DFT results

Formula & Symmetry & Case & Method & Remark & Result \\
\hline
alpha-La2WO6 & - & - & TASK & doubtful & hole mass (harmonic mean over directions) 2.769 m_e \\
Cd5Hg3Se6Te2 & R3m & - & DFT-HSE06 & - & calculated smallest direct gap 0.173 eV \\
BaNb2O6 & Pmma & - & DFT-r2SCAN & doubtful & hole mass (harmonic mean over directions) 2.117 m_e \\
VB3 & R-3m & [1-100] axis strained uniaxially by -1.6% & PET-MAD-S 1.6 (machine-learned potential) & - & energy relative to the unstrained cell 3.224 meV/atom; uniaxial stress, positive in tension -8.404 GPa \\
Sr2CoVO6 & Fm-3m & - & RPA@r2SCAN & - & formation energy -2.5 eV/atom \\
ZrMo2SnS8 & P2/m & under 4 GPa & DFT (LDA) & - & volume 18 Å³/atom \\
Au2Ga2S3Te & C2 & - & PBEsol+D3(BJ) & - & electron effective mass 0.21 m_e \\
LiCu2AgZrSe4 & P-42m & +3% [001]/[100] shear strain & DFT-PBEsol & - & energy relative to the unstrained cell 0.897 meV/atom; shear stress 0.428 GPa \\
Ca2IrO4 & I4/mmm & - & DFT-PBEsol & - & density of states within about 0.2 eV of the Fermi level 0.488 states/eV per atom \\
AuCoS2 & R-3m & - & PBEsol+DMFT & - & calculated band gap 0.4 eV \\
Cu2InBi & Pmm2 & - & DFT-PBEsol & - & density 9.622 g/cm³; mean distance to the nearest neighbour 2.623 Å; lattice constant a 3.748 Å; lattice constant b 3.852 Å; lattice constant c 5.389 Å; mean distance from the Cu site to its 10 nearest neighbours 2.957 Å \\
Tl2BaCd2Se4 & C2/m & - & DFT-r2SCAN & - & lowest optical phonon at the zone centre (negative if imaginary) 13.33 cm⁻¹ \\
TiSi & Cmmm & - & DFT-r2SCAN & - & volume 14 Å³/atom \\
Hf2V3Mo2 & R-3m & - & MACE-MPA-0 (machine-learned potential) & - & elastic constant C44 39.31 GPa; Poisson's ratio (Hill average) 0.409; longitudinal speed of sound in a polycrystal 4.295 km/s; transverse speed of sound in a polycrystal 1.685 km/s; elastic Debye temperature 223.7 K \\
AlB4N5 & I-4 & - & GFN1-xTB (tight binding) & - & hole mass (harmonic mean over directions) 0.868 m_e; shear modulus (Hill average) 217.5 GPa; Young's modulus (Hill average) 524.9 GPa; elastic constant C11 555.4 GPa; elastic constant C12 147.1 GPa \\
A15 Mo3Al & Pm-3n & [111] axis strained uniaxially by -2% & MACE-MPA-0 (machine-learned potential) & - & energy relative to the unstrained cell 4.590 meV/atom; uniaxial stress, positive in tension -4.908 GPa \\